Computed values

Q: What does PBE give for a (100)-oriented monoclinic aluminium niobate surface (5.8 Å thin film)?
A: The ionization potential is 7.58 eV.

Task: estimate the PBEsol result for a Cl-for-Se substitution (site 1 of 3) in Mg6 S2 Se3 Te1 (space group P3m1) (substituted fraction x = 1/12).
Answer: substitution energy 0.99 eV